Computed values

Crystal & Space group & Theory & Result \\
\hline
monoclinic Mn1 Ni2 O8 Pt1 & P2/m & r²SCAN+U & net magnetization 0.30 T; spin polarisation at the Fermi level 100 % \\
KAgYCl6 & C2 & r²SCAN+rVV10 & volume 29.3 Å^3/atom \\
cubic Ag3 Cl1 O4 S1 & P-43m & DFT (r2SCAN) & energy separation between the two highest valence bands 0.00 eV \\
Na4P2S6 & C2/m & DFT (r2SCAN) & mean Bader charge on sodium atoms 0.87 e; mean Bader charge on phosphorus atoms 1.37 e; mean Bader charge on sulfur atoms -1.03 e \\
triclinic Ag2 Ba1 F8 Zn1 & P-1 & r²SCAN shifted to the HSE06 gap & direct absorption onset at α = 1 μm⁻¹ 2.87 eV; calculated E_onset − Eg 0.03 eV; direct absorption onset at α = 10 μm⁻¹ 3.06 eV; absorption coefficient at 589 nm from direct transitions 0.00 per μm; η_max of an ideal 0.5 μm thick solar cell (direct transitions only) 5.9 % \\
tetragonal Ba2 Ga4 In3 Sn1 & P-4m2 & DFT (r2SCAN) & modulus of elasticity in shear 23.6 GPa; Young modulus 60.4 GPa; transverse contraction ratio 0.28; density ρ 6.35 g/cc; bulk modulus under hydrostatic loading 46.2 GPa; universal elastic anisotropy (AU) 0.98 \\
tetragonal Ce2 N1 O1 Sb1 & I-4m2 & DFT (r2SCAN) & hole effective mass in the ab plane 0.65 m_e; c-axis hole effective mass 3.1 m_e \\
LaAuGa6 & P4/mmm & DFT (r2SCAN) & formation energy from the elements -0.47 eV atom⁻¹ \\